Within r2SCAN with independent particles and HSE06's gap, where absorption reaches 1 per μm, tetragonal ordered CsMg4Sb0.375As2.625 [P4/mmm, No. 123] (gap: HSE06, wavelength: 589, thickness: 500) (remark: by direct transitions alone, 0.44 eV above the indirect gap) is found to have a photon energy at which absorption reaches 1 per μm of 2.00 eV.
Within r²SCAN, trigonal MgPtCdGa [P-3m1, No. 164] is found to have a bulk modulus of 105 GPa.